Relaxed structures from a DFT study of interstitial H in amorphous Ga-Zn oxide (Ga:Zn = 1:1)

They can include metastable forms and reference structures, such as a clean host or a free molecule. Learned potentials proposed many of the starting structures, and made any amorphous part.

A periodic cell (Ga36HO90Zn36, charge -1), relaxed in r2SCAN:
163
Lattice="12.6629 0 0 0 12.6629 0 0 0 12.6629" pbc="T T T"
O 12.003 12.151 0.071
O 1.024 7.194 0.195
O 9.245 0.943 0.407
O 6.51 1.58 0.385
Ga 3.641 9.964 0.428
Ga 0.54 10.761 0.35
Zn 7.652 12.506 0.382
Zn 2.309 0.482 0.547
O 2.314 11.206 0.53
O 3.51 1.968 0.587
Ga 12.285 8.003 1.053
Ga 10.83 0.492 1.159
O 7.904 3.818 1.322
O 0.383 4.368 1.287
O 11.887 2.023 1.354
O 8.842 6.377 1.374
Ga 6.972 6.32 1.456
Ga 7.681 9.51 1.473
Ga 9.511 4.594 1.652
O 0.313 9.592 1.742
O 7.038 11.209 1.662
O 6.521 8.128 1.947
O 4.109 6.521 1.982
O 3.762 9.377 2.133
Zn 6.8 2.57 2.238
O 1.322 0.435 2.29
O 11.556 6.985 2.348
Ga 3.734 2.223 2.393
O 5.05 3.45 2.438
O 9.28 9.208 2.434
Ga 0.517 2.086 2.71
Ga 4.86 8.041 2.749
O 10.364 12.223 2.653
Zn 12.289 5.257 2.906
Zn 1.87 9.381 2.907
O 4.218 0.489 2.963
O 10.589 4.248 3.046
Zn 9.787 7.344 3.011
O 2.185 2.929 3.062
Ga 4.587 5.098 3.08
O 6.391 5.652 3.096
Zn 6.039 12.196 3.093
Ga 10.082 10.545 3.414
O 7.216 1.119 3.498
Ga 2.554 12.563 3.548
Zn 9.039 0.424 3.865
O 2.497 10.805 4.077
O 1.345 8.08 4.228
O 8.8 6.438 4.332
O 12.567 2.414 4.44
Ga 7.517 5.21 4.537
O 11.478 10.051 4.488
O 5.943 10.942 4.538
O 8.036 3.488 4.635
O 3.62 5.201 4.62
O 4.804 8.206 4.58
O 8.835 11.245 4.6
Zn 10.437 3.158 4.67
O 0.594 5.311 4.73
Zn 1.63 3.617 4.816
Zn 4.257 10.175 4.864
Zn 2.278 6.576 5.017
Ga 12.408 8.525 4.982
O 2.208 0.589 5.231
Ga 6.955 2.098 5.163
O 10.039 1.353 5.262
O 5.218 2.557 5.342
O 11.132 7.238 5.268
Ga 7.452 10.507 5.527
O 7.691 8.656 5.737
Ga 6.112 7.664 5.809
Zn 9.235 7.419 5.925
Zn 1.766 11.32 5.891
Zn 0.283 1.245 5.995
Zn 3.796 1.412 5.984
Ga 11.949 5.731 5.997
O 6.487 5.851 5.971
Zn 4.423 4.22 6.136
O 10.757 4.362 6.219
Zn 11.389 10.799 6.346
O 2.651 3.141 6.398
O 7.532 0.886 6.457
O 3.325 10.386 6.589
O 12.585 9.137 6.746
O 0.205 12.049 6.652
Ga 9.38 0.657 6.817
O 2.592 6.99 6.916
O 4.574 0.167 7.226
O 7.113 10.98 7.269
O 9.988 11.638 7.294
O 5.408 8.176 7.433
Zn 3.426 8.622 7.405
O 0.201 2.298 7.726
Ga 9.753 4.686 7.706
O 12.357 6.255 7.723
O 9.318 6.528 7.692
Ga 6.349 12.635 7.7
O 8.217 3.751 7.781
Zn 6.781 5 7.813
O 5.032 4.194 7.941
Ga 1.829 3.047 8.029
Ga 12.515 8.085 8.246
Ga 3.775 11.329 8.173
Zn 6.632 9.506 8.485
O 9.698 1.323 8.567
Ga 2.277 6.334 8.58
Zn 0.561 11.557 8.601
O 1.654 4.634 8.948
Zn 5.288 6.88 8.94
O 2.354 12.273 8.89
Zn 5.104 2.579 8.957
H 0.057 10.09 8.964
O 6.506 1.255 9.077
Zn 11.469 2.114 9.095
Zn 8.109 2.335 9.123
O 3.207 9.629 9.089
O 5.415 11.224 9.128
Zn 10.279 11.985 9.167
O 3.069 2.445 9.316
O 10.675 4.296 9.326
Ga 9.401 7.477 9.26
O 11.087 8.261 9.447
Zn 12.487 5.17 9.49
O 1.118 7.481 9.498
O 8.213 8.821 9.512
O 12.045 0.124 9.553
O 6.876 5.971 9.571
O 3.702 6.25 9.722
O 5.746 8.473 10.088
Ga 2.782 0.83 10.155
Zn 3.374 4.402 10.415
Ga 4.237 9.293 10.522
O 10.197 10.815 10.667
O 8.197 3.502 10.837
Ga 5.665 11.936 10.794
O 5.112 3.426 10.936
Ga 9.687 4.631 10.888
O 9.285 6.444 10.857
Ga 11.417 9.482 10.85
Zn 8.396 10.198 10.945
O 4.437 0.632 11.024
Zn 6.545 4.715 10.997
Zn 7.088 7.532 11.068
O 11.594 2.209 11.205
Zn 1.539 8.187 11.227
O 7.396 11.818 11.246
Ga 12.405 0.576 11.266
O 0.059 4.748 11.368
O 0.484 9.853 11.408
O 1.538 0.843 11.475
O 4.765 10.598 11.792
O 3.396 8.399 11.99
Ga 4.975 2.046 12.158
O 2.968 5.082 12.198
O 6.189 6.18 12.43
O 11.055 8.494 12.42
O 8.027 8.856 12.399
Zn 8.307 2.515 12.517
Zn 9.482 7.486 12.549
Ga 11.97 3.43 12.599
O 10.279 4.262 12.626
Ga 1.241 5.384 12.646
Zn 4.13 6.535 12.626

A periodic cell (Ga36HO90Zn36, charge -1), relaxed in HSE06:
163
Lattice="12.6629 0 0 0 12.6629 0 0 0 12.6629" pbc="T T T"
O 12.013 12.15 0.072
O 1.016 7.185 0.186
Ga 0.537 10.752 0.344
O 9.26 0.922 0.394
O 6.513 1.577 0.37
Ga 3.625 9.952 0.421
Zn 7.654 12.503 0.372
Zn 2.316 0.472 0.538
O 2.307 11.195 0.519
O 3.526 1.954 0.573
Ga 12.284 7.997 1.044
Ga 10.838 0.486 1.16
O 7.928 3.784 1.321
O 0.373 4.373 1.284
O 11.898 2.012 1.361
O 8.831 6.372 1.369
Ga 6.966 6.345 1.455
Ga 7.687 9.515 1.481
Ga 9.507 4.598 1.64
O 0.318 9.581 1.73
O 7.049 11.212 1.665
O 4.132 6.523 1.986
O 6.524 8.139 1.959
O 3.752 9.359 2.118
Zn 6.778 2.562 2.208
O 1.345 0.424 2.287
O 11.55 6.978 2.331
Ga 3.728 2.225 2.374
O 5.04 3.451 2.435
O 9.281 9.216 2.439
O 10.37 12.215 2.649
Ga 0.523 2.055 2.721
Ga 4.862 8.049 2.75
O 4.227 0.497 2.946
Zn 12.272 5.247 2.906
Zn 1.862 9.378 2.917
O 2.185 2.925 3.038
O 10.561 4.255 3.049
Zn 9.787 7.345 3.002
Ga 4.593 5.097 3.079
O 6.402 5.635 3.081
Zn 6.053 12.205 3.097
Ga 10.087 10.545 3.418
O 7.23 1.139 3.498
Ga 2.578 12.559 3.539
Zn 9.052 0.418 3.866
O 2.519 10.805 4.067
O 1.334 8.081 4.242
O 8.797 6.453 4.333
O 12.611 2.379 4.445
Ga 7.51 5.238 4.535
O 11.474 10.043 4.494
O 3.635 5.215 4.615
O 4.83 8.225 4.574
O 5.954 10.967 4.555
O 8.838 11.243 4.598
Zn 10.231 3.233 4.693
O 8.041 3.517 4.675
O 0.59 5.3 4.733
Zn 1.608 3.584 4.807
Zn 4.273 10.182 4.871
Zn 2.262 6.561 5.026
Ga 12.403 8.524 4.998
O 2.241 0.577 5.219
Ga 6.965 2.099 5.159
O 10.012 1.384 5.259
O 5.233 2.556 5.336
O 11.135 7.233 5.272
Ga 7.458 10.521 5.538
Ga 6.118 7.682 5.818
O 7.692 8.672 5.753
Zn 9.234 7.424 5.93
Zn 1.794 11.335 5.878
Zn 0.287 1.238 6.001
Zn 3.814 1.409 5.983
Ga 11.944 5.723 5.989
O 6.498 5.875 5.969
Zn 4.414 4.206 6.127
O 10.735 4.379 6.228
O 2.649 3.134 6.394
Zn 11.406 10.801 6.353
O 7.537 0.897 6.456
O 3.339 10.394 6.594
O 0.227 12.041 6.65
Ga 9.383 0.667 6.814
O 12.565 9.124 6.763
O 2.582 6.997 6.921
O 4.582 0.173 7.241
O 7.119 10.996 7.276
O 10.001 11.657 7.284
O 5.404 8.18 7.437
Zn 3.423 8.628 7.406
O 0.214 2.29 7.737
Ga 9.759 4.71 7.727
O 12.351 6.238 7.714
O 9.316 6.542 7.702
Ga 6.357 12.649 7.698
O 8.232 3.769 7.796
Zn 6.782 4.994 7.806
O 5.039 4.186 7.927
Ga 1.836 3.045 8.025
Ga 12.491 8.055 8.242
Ga 3.783 11.329 8.176
Zn 6.628 9.511 8.484
O 9.706 1.328 8.56
Ga 2.266 6.33 8.574
Zn 0.567 11.568 8.607
O 1.653 4.63 8.936
O 2.366 12.266 8.898
Zn 5.102 2.582 8.96
Zn 5.281 6.887 8.951
H 12.653 10.111 8.983
O 6.515 1.265 9.065
Zn 11.476 2.1 9.099
Zn 8.121 2.34 9.121
O 3.203 9.629 9.091
O 5.411 11.212 9.132
Zn 10.292 11.983 9.16
O 3.066 2.441 9.314
O 10.674 4.317 9.339
Ga 9.389 7.48 9.271
Zn 12.495 5.162 9.498
O 1.102 7.47 9.488
O 11.077 8.245 9.45
O 8.2 8.818 9.522
O 12.047 0.129 9.568
O 6.862 5.968 9.567
O 3.689 6.246 9.708
O 5.735 8.474 10.097
Ga 2.787 0.829 10.152
Zn 3.372 4.407 10.419
Ga 4.23 9.296 10.52
O 10.195 10.802 10.653
O 8.206 3.505 10.845
Ga 11.419 9.479 10.837
Ga 5.655 11.918 10.796
O 5.112 3.428 10.937
Ga 9.686 4.638 10.896
O 9.267 6.444 10.861
O 4.447 0.63 11.008
Zn 6.552 4.714 11
Zn 8.4 10.194 10.956
Zn 7.08 7.535 11.067
O 11.607 2.209 11.217
Zn 1.528 8.178 11.219
O 7.38 11.803 11.249
Ga 12.414 0.581 11.275
O 0.07 4.734 11.372
O 0.478 9.844 11.408
O 1.546 0.837 11.468
O 4.747 10.596 11.793
O 3.387 8.399 11.98
Ga 4.983 2.039 12.141
O 2.961 5.085 12.201
O 6.189 6.185 12.436
O 11.059 8.489 12.411
O 8.026 8.856 12.412
Zn 8.327 2.501 12.516
Zn 9.482 7.491 12.548
Ga 11.974 3.429 12.606
O 10.288 4.269 12.625
Ga 1.236 5.379 12.649
Zn 4.124 6.535 12.634

A periodic cell (Ga36HO90Zn36, charge -1), relaxed in r2SCAN:
163
Lattice="12.6629 0 0 0 12.6629 0 0 0 12.6629" pbc="T T T"
Zn 4.149 6.503 0.029
O 12.037 12.031 0.056
Ga 1.376 5.085 0.253
O 1.022 6.895 0.345
Ga 0.588 10.645 0.325
O 9.269 0.879 0.359
O 6.531 1.555 0.364
Zn 7.659 12.473 0.38
Zn 2.288 0.49 0.473
Ga 3.618 9.928 0.464
O 2.319 11.202 0.545
O 3.519 1.97 0.557
Ga 10.86 0.417 1.105
Ga 12.328 7.86 1.094
O 11.895 1.958 1.245
O 8.014 3.737 1.278
O 8.837 6.348 1.371
Ga 6.97 6.312 1.486
Ga 7.649 9.482 1.488
O 0.529 4.164 1.626
Ga 9.572 4.594 1.604
O 0.401 9.455 1.704
O 7.069 11.199 1.689
O 4.128 6.471 2.037
O 6.512 8.103 1.995
O 1.4 0.626 2.221
Zn 6.873 2.531 2.191
O 3.755 9.319 2.152
O 11.523 6.868 2.346
Ga 3.852 2.193 2.356
O 5.156 3.438 2.378
O 9.26 9.176 2.422
Ga 0.686 2.396 2.49
O 10.375 12.245 2.65
Ga 4.85 8.002 2.802
O 4.309 0.457 2.899
Zn 12.287 5.218 3.045
Zn 9.803 7.316 3.043
Zn 1.878 9.351 2.972
O 2.427 2.98 3.14
O 10.551 4.251 3.064
Ga 4.603 5.024 3.117
O 6.42 5.601 3.118
Zn 6.084 12.194 3.112
Ga 10.056 10.542 3.346
O 7.301 1.141 3.526
Ga 2.594 12.625 3.464
Zn 9.115 0.445 3.918
O 2.521 10.86 4.001
O 12.631 2.56 4.219
O 11.507 10.101 4.337
O 8.811 6.432 4.37
O 1.347 8.141 4.374
Ga 7.511 5.238 4.582
O 4.811 8.238 4.618
O 5.969 10.95 4.563
O 8.89 11.254 4.627
Zn 10.187 3.347 4.74
O 3.695 5.24 4.676
O 8.101 3.52 4.773
O 0.687 5.303 4.759
Zn 1.678 3.553 4.853
Zn 4.252 10.217 4.884
Ga 12.356 8.598 5.011
Zn 2.306 6.587 5.093
O 2.273 0.609 5.152
Ga 6.958 2.111 5.17
O 11.139 7.223 5.16
Zn 12.41 1.11 5.342
O 10.237 1.391 5.316
O 5.24 2.605 5.324
Ga 7.479 10.523 5.549
O 7.712 8.671 5.756
Zn 1.762 11.423 5.792
Zn 9.28 7.46 5.926
Ga 6.11 7.7 5.856
Zn 3.819 1.425 5.953
Ga 12.052 5.815 5.985
O 6.526 5.896 6.02
Zn 4.419 4.253 6.193
Zn 11.211 10.851 6.218
O 10.887 4.408 6.297
O 0.053 12.17 6.294
O 7.605 0.935 6.457
O 2.665 3.114 6.458
O 3.235 10.404 6.574
O 12.168 9.26 6.728
Ga 9.426 0.755 6.88
O 2.704 6.939 6.979
O 4.644 0.143 7.129
O 7.154 10.993 7.289
O 9.944 11.711 7.313
O 5.383 8.204 7.465
Zn 3.353 8.643 7.459
O 12.655 6.468 7.57
O 9.46 6.622 7.717
Ga 6.385 12.644 7.719
Ga 9.89 4.801 7.776
Zn 6.845 5.053 7.844
O 8.351 3.881 7.873
O 0.263 2.01 8.031
O 5.106 4.229 7.953
Zn 0.571 0.036 8.101
Ga 1.82 2.975 8.065
Ga 3.781 11.366 8.127
Ga 12.611 8.234 8.238
Ga 2.001 6.29 8.544
Zn 6.568 9.519 8.499
O 9.757 1.419 8.59
H 1.226 9.026 8.611
O 2.392 12.426 8.752
O 1.517 4.538 8.918
Zn 5.154 6.837 8.942
O 6.545 1.316 9.039
Zn 5.13 2.625 8.977
Zn 8.131 2.392 9.116
O 3.265 9.723 9.105
O 5.436 11.295 9.101
Zn 11.385 2.318 9.171
Zn 10.291 11.759 9.168
Ga 9.48 7.615 9.256
O 3.119 2.492 9.361
O 10.811 4.399 9.435
O 11.127 8.455 9.399
O 8.176 8.844 9.516
O 6.804 5.992 9.605
O 12.131 12.192 9.555
O 3.523 6.25 9.667
Zn 12.609 5.179 9.944
O 0.807 6.923 9.911
Ga 2.813 0.852 10.144
O 5.688 8.443 10.099
Zn 3.333 4.425 10.416
Ga 4.171 9.229 10.563
O 8.218 3.541 10.849
O 9.306 6.527 10.831
O 10.16 10.76 10.792
Ga 5.622 11.871 10.822
O 5.134 3.422 10.934
Ga 9.648 4.718 10.9
O 4.439 0.605 11.035
Zn 6.525 4.727 11.035
Zn 7.081 7.516 11.017
Ga 11.424 9.449 10.953
Zn 8.342 10.18 10.978
Ga 12.402 0.329 11.137
O 11.461 1.92 11.101
O 7.357 11.798 11.256
O 1.498 0.802 11.397
Zn 1.499 7.901 11.364
O 0.535 9.695 11.401
O 0.371 4.241 11.597
O 4.746 10.537 11.819
O 3.342 8.345 12.036
Ga 4.993 2.042 12.143
O 3.069 4.991 12.279
O 7.988 8.83 12.416
Zn 8.333 2.449 12.464
Ga 11.881 3.134 12.475
O 6.195 6.17 12.463
O 11.101 8.389 12.465
O 10.394 4.3 12.571
Zn 9.456 7.51 12.589

A periodic cell (Ga36HO90Zn36, charge -1), relaxed in HSE06:
163
Lattice="12.6629 0 0 0 12.6629 0 0 0 12.6629" pbc="T T T"
Zn 4.145 6.499 0.038
O 12.041 12.031 0.054
Ga 1.363 5.089 0.25
O 9.279 0.861 0.349
O 1.013 6.896 0.347
Ga 0.582 10.642 0.323
O 6.535 1.557 0.357
Zn 7.655 12.474 0.369
Zn 2.306 0.482 0.463
O 3.537 1.965 0.546
Ga 3.606 9.919 0.455
O 2.311 11.191 0.538
Ga 10.864 0.413 1.103
Ga 12.323 7.86 1.096
O 11.901 1.95 1.242
O 8.034 3.714 1.288
O 8.832 6.341 1.371
Ga 6.968 6.33 1.487
Ga 7.658 9.486 1.492
O 0.525 4.157 1.617
Ga 9.572 4.593 1.607
O 0.399 9.452 1.698
O 7.078 11.198 1.687
O 4.147 6.476 2.041
O 6.517 8.112 2
O 3.749 9.306 2.137
O 1.423 0.633 2.209
Zn 6.858 2.537 2.185
Ga 3.845 2.198 2.343
O 11.523 6.866 2.345
O 5.146 3.442 2.387
O 9.263 9.185 2.426
Ga 0.692 2.389 2.483
O 10.381 12.243 2.65
Ga 4.855 8.012 2.799
O 4.314 0.464 2.875
Zn 12.284 5.209 3.043
Zn 9.804 7.318 3.039
Zn 1.873 9.347 2.976
O 2.426 2.985 3.127
O 10.543 4.252 3.068
Ga 4.608 5.031 3.12
O 6.426 5.596 3.108
Zn 6.09 12.197 3.11
Ga 10.059 10.546 3.354
Ga 2.609 12.623 3.447
O 7.304 1.154 3.529
Zn 9.111 0.439 3.912
O 2.531 10.861 3.985
O 12.645 2.535 4.206
O 11.499 10.093 4.346
O 8.806 6.445 4.37
O 1.335 8.136 4.374
Ga 7.506 5.256 4.58
O 4.832 8.255 4.609
O 5.971 10.971 4.574
O 8.883 11.255 4.62
O 3.707 5.253 4.676
Zn 10.148 3.374 4.753
Zn 1.665 3.525 4.849
O 8.083 3.538 4.784
O 0.677 5.29 4.77
Zn 4.258 10.224 4.886
Ga 12.35 8.59 5.016
O 2.306 0.604 5.129
Zn 2.288 6.574 5.105
Ga 6.961 2.114 5.169
O 11.138 7.218 5.168
Zn 12.341 1.1 5.328
O 10.224 1.397 5.319
O 5.246 2.597 5.322
Ga 7.479 10.533 5.554
O 7.708 8.685 5.768
Zn 1.779 11.444 5.773
Zn 9.273 7.457 5.934
Ga 6.112 7.715 5.861
Zn 3.831 1.416 5.95
Ga 12.044 5.811 5.99
O 6.539 5.919 6.02
Zn 4.411 4.232 6.185
Zn 11.241 10.848 6.234
O 10.874 4.413 6.303
O 0.068 12.181 6.29
O 7.607 0.941 6.455
O 2.658 3.106 6.457
O 3.24 10.417 6.572
O 12.17 9.243 6.731
Ga 9.419 0.745 6.879
O 2.668 6.957 6.99
O 4.647 0.145 7.142
O 7.159 11.006 7.292
O 9.957 11.712 7.309
O 5.374 8.21 7.463
Zn 3.337 8.657 7.457
O 12.625 6.451 7.582
O 9.452 6.622 7.727
Ga 6.385 12.649 7.718
Ga 9.893 4.808 7.788
Zn 6.851 5.049 7.838
O 8.36 3.886 7.886
O 5.12 4.219 7.937
O 0.271 2.022 8.05
Zn 0.576 0.052 8.103
Ga 1.827 2.978 8.068
Ga 3.78 11.368 8.127
Ga 12.601 8.213 8.239
Zn 6.568 9.521 8.494
O 9.758 1.408 8.586
Ga 2.015 6.29 8.56
H 1.212 9.016 8.623
O 2.398 12.431 8.751
O 1.529 4.54 8.915
Zn 5.16 6.847 8.945
O 6.551 1.32 9.027
Zn 5.131 2.629 8.979
Zn 8.14 2.391 9.116
O 3.257 9.731 9.106
O 5.431 11.289 9.099
Zn 11.384 2.306 9.181
Zn 10.3 11.783 9.17
Ga 9.474 7.608 9.265
O 3.12 2.49 9.362
O 10.807 4.399 9.441
O 11.123 8.434 9.409
O 8.17 8.833 9.524
O 6.798 5.992 9.604
O 12.132 12.221 9.559
O 3.535 6.241 9.663
Zn 12.616 5.173 9.932
O 0.817 6.915 9.911
Ga 2.82 0.853 10.14
O 5.678 8.451 10.102
Zn 3.338 4.425 10.427
Ga 4.163 9.235 10.557
O 9.304 6.516 10.833
O 10.163 10.746 10.774
Ga 5.615 11.858 10.817
O 5.139 3.423 10.938
O 8.227 3.538 10.857
Ga 9.652 4.712 10.905
O 4.448 0.604 11.024
Zn 6.534 4.728 11.036
Zn 7.07 7.521 11.013
Ga 11.418 9.437 10.952
Zn 8.348 10.174 10.984
Ga 12.415 0.334 11.145
O 11.477 1.923 11.112
O 7.343 11.78 11.258
O 1.511 0.794 11.393
Zn 1.486 7.903 11.367
O 0.52 9.692 11.406
O 0.356 4.252 11.601
O 4.726 10.54 11.813
O 3.337 8.348 12.025
Ga 5.003 2.035 12.131
O 3.055 4.997 12.284
O 7.992 8.827 12.425
Zn 8.347 2.442 12.473
Ga 11.882 3.137 12.483
O 6.198 6.172 12.469
O 11.098 8.383 12.467
O 10.392 4.294 12.576
Zn 9.453 7.502 12.585
